When an O vacancy holding one H in amorphous In-Ga-Zn oxide (In:Ga:Zn = 1:3:6) (charge 0, with H bonded to Ga at 1.64 Å, Zn at 1.78 Å, and 2.44 Å from the nearest O) is calculated with r2SCAN (remark: a learned potential made the glass), the Bader charge on H is -0.43 e.
We ran ωB97X-D3(BJ) on the proton-transfer transition state of the gas-phase ligand exchange TiBr4 + (CH3)2NNH2 → Ti(CH3N(CH3)NH)Br3 + HBr (singlet PES) and found that its Ti-Br distance (breaking bond) is 3.72 Å, its order of the breaking titanium-bromine bond from Mayer analysis is 0.11, its H-N distance (breaking bond) is 1.16 Å, its order of the breaking hydrogen-nitrogen bond from Mayer analysis is 0.56, its forming Ti–N bond length is 2.01 Å and its MBO(Ti···N) for the bond being formed is 1.18.
We ran r2SCAN on InGaZnO$_{4}$:Sb (R3m) at a doping concentration of 7.7×10²⁰ cm⁻³ (6.25% of Zn replaced) (crystal with Ga and Zn in separate layers, periodic array of neutral dopants, at the undoped r2SCAN lattice, site symmetry m, no spin-orbit coupling) (remark: not checked against measurements) and found that its Fermi level relative to the conduction band minimum in the rigid-band model of the undoped host with the same number of electrons is 1.000 eV and its N(E$_{F}$) of the undoped host with rigid bands filled to the same electron concentration is 1.5e+21 per eV per cm³.
We ran PBE0-D3(BJ)//ωB97X-D3(BJ) on the gas-phase dissociative ionization e⁻ + NiCl2(cod) → NiCl2⁺ + cod + 2 e⁻ (cod: 1,5-cyclooctadiene) (remark: not checked against measurements; a ground state's spin is unsure) and found that its E$_{th}$ (thermochemical, 0 K) is 12.52 eV.
We ran r²SCAN ΔSCF on r²SCAN+rVV10 geometries on an F atom (in ClF2; bonded to Cl; F-Cl 1.77 Å) of reacted ClF3 (split into ClF2HO (with OH from the slab, with no bond to the surface) and F (on Si)) on (101)-oriented α-cristobalite SiO$_{2}$ with a single-silanol surface concentration of 4.9 × 10¹⁴ cm⁻² (coverage 0.61 per nm²) (remark: its lab check passed, but had no case like this; other products may be lower) and found that its F 1s binding energy (referenced to the vacuum level of the adsorbate-free surface, calibrated to one measured line) is 689.77 eV.
We ran r2SCAN on a Ga atom (bonded to 4 O at 1.80 to 1.90 Å) (the higher in coupling of 2 such) in non-crystalline InGaZnO$_{4}$ formed by cooling at 270 kelvin per picosecond (defect-free, quenched sample 7) (remark: such values missed their lab check; a learned potential made the glass) and found that its ⁷¹Ga C_Q is -16.6 MHz and its electric field gradient asymmetry parameter is 0.75.
When gaseous SnMe2Et⁺ (singlet, cation of: ethyldimethyltin) is calculated with ωB97X-D3(BJ), the Sn partial atomic charge (Hirshfeld) is 0.84 e, the stockholder (Hirshfeld) charge on each methyl ligand is 0.04 e and the ethyl ligand charge (Hirshfeld) is 0.09 e.
When Ru-site Mo at the energy barrier top for 1/3[1-100] shear on (0001) in Ru [P6$_{3}$/mmc] is calculated with r2SCAN (remark: not checked against measurements; the reference site may not be converged), the segregation energy at the site closest to the fault plane (negative = bound) is -0.097 eV and the change in fault energy per 1% of sites, estimated for a dilute random solid solution is -6.4 mJ/m².
When a defect pair of a substitutional B impurity at the Ga site and a N self-interstitial (B$_\text{Ga}$–N$_\text{i}$) in wurtzite GaN [P6$_{3}$mc] (charge +2, spin 1/2, about Cs symmetry, nucleus: B with 3 N at 1.45 to 1.47 Å, part of the defect, 1.45 Å from the atom with the most spin) is calculated with r²SCAN on HSE06 geometries, the ¹¹B quadrupolar coupling constant C$_{Q}$ is 4.16 MHz and the local spin population from Voronoi analysis is -0.010 electrons.
We ran r²SCAN+rVV10 on Ba-site-substituted BaTiO$_{3}$ in the perovskite structure (3 Ca per 8 f.u.) (one quasi-random cell, stress-free, space group Pmm2) (remark: not checked against measurements) and found that its average Ca–ligand bond length is 2.599 Å, its minimum first-shell bond length R$_{min}$ of Ca is 2.427 Å, its CN_eff(Ca) is 8.7, its max. Ca displacement from ideal site is 0.46 Å, its average Ba–ligand bond length is 2.818 Å and its minimum first-shell bond length R$_{min}$ of Ba is 2.722 Å.
When the reaction Mo(CO)6 → Mo(CO)5* + CO at a full inhibitor layer of CF3COOH (bound by CF3COOH + NH2* → C2O2F3* + NH3; 3.4 per nm²) on amorphous Si$_{3}$N$_{4}$ with surface densities of 4.3 NH$_{2}$ and 4.3 NH per nm² (1.16 nm² cell, gas at 10 Pa) is calculated with transition-state theory on rev-vdW-DF2//r²SCAN+rVV10 (remark: not checked against measurements; from a constrained structure, not a true saddle; its edge-sharing tetrahedra may be unusually reactive; one patch of a glass that a learned potential made; the slab has a lower form; with estimated vibrations), the common logarithm of the net per-site reaction rate in s⁻¹ at 150 °C, competition from other reactions ignored is -20.1, the common logarithm of the net per-site reaction rate in s⁻¹ at 250 °C, competition from other reactions ignored is -16.3 and the common logarithm of the net per-site reaction rate in s⁻¹ at 350 °C, competition from other reactions ignored is -13.7.
When MgNi2P [Pnma] (r2SCAN structure, axes c < b < a) is calculated with PBEsol, the ρ₀λ product along a (constant mean free path approximation) is 38.0 ×10⁻¹⁶ Ω m², the resistivity–mean free path product for transport along b, constant-λ approximation is 21.7 ×10⁻¹⁶ Ω m², the ρ₀λ product along c (constant mean free path approximation) is 19.2 ×10⁻¹⁶ Ω m² and the product of bulk resistivity and electron mean free path ρ$_{0λ}$ (constant λ, conductivity averaged over directions) is 24.1 ×10⁻¹⁶ Ω m².